DFT results

We ran MACE-MPA-0 (machine-learned potential) on an As-on-Sn substitution (AsSn) in Mo₆SnSe₈ Chevrel phase (1 out of 4) and found that its substitution energy E_sub is 1.32 eV.
When a Sb-on-Cu substitution (SbCu) (site 2 of 2) in famatinite-type Cu₃AsSe₄ (1 out of 12) is calculated with DFT-PBEsol, the substitution energy E_sub is 1.01 eV.
We ran DFT-PBEsol on a Mn-on-Mo substitution (MnMo) in MoAl₅ (space group P6₃22) (1 out of 6) and found that its substitution energy E_sub is 0.81 eV.
When Sc substituting for Hf (4-fold site) in HfZrS3Te (space group P2/m) (1 in 4) is calculated with DFT-PBEsol (remark: doubtful: it includes the strain energy of another functional's geometry), the substitution energy E_sub is -0.16 eV.
We ran r²SCAN+rVV10 on Cr substituting for Zn in Cu2ZnSiS4 (space group Pmn21) (1 in 4) and found that its substitution energy E_sub is 0.74 eV.
We ran MACE-MPA-0 (machine-learned potential) on a Zn-on-In substitution (ZnIn) (site 1 of 2) in ThIn₂PbTe₄ (space group P2/m) (1 out of 8) and found that its substitution energy E_sub is 0.89 eV.
When a Ba-on-Na substitution (BaNa) in NaBiF₆ (space group R3̄) (1 out of 4) is calculated with DFT-PBEsol, the substitution energy E_sub is -3.81 eV.
We ran DFT (LDA) on a Li-on-Nb substitution (LiNb) in 2H-NbS₂ (1 out of 8) (remark: doubtful: it includes the strain energy of another functional's geometry) and found that its substitution energy E_sub is 3.33 eV.